Calculated properties

formula & space group & case & functional & result \\
\hline
A15 V3Ga & Pm-3n & - & PBE & density of states within about 0.2 eV of the Fermi level 1.874 states/eV per atom \\
VSi & Amm2 & +0.5% uniaxial deformation along [001] & PBEsol & density of states within about 0.2 eV of the Fermi level 0.555 states/eV per atom; mean Fermi velocity 4.455 10⁵ m/s \\
LiSr$_2$CBr & P4/mmm & - & PBE & density of states within about 0.2 eV of the Fermi level 0.229 states/eV per atom \\
RuRh$_2$CoAl$_4$ & P4mm & - & PBE & density of states within about 0.2 eV of the Fermi level 0.312 states/eV per atom \\